Simulation summary

| formula | case | functional | lowest optical phonon frequency at Γ (imaginary shown as negative) [1/cm] |
|---|---|---|---|
| L21 NbRu₂Al | -0.8% uniaxial strain along [001] | HSE06 | 211.7 |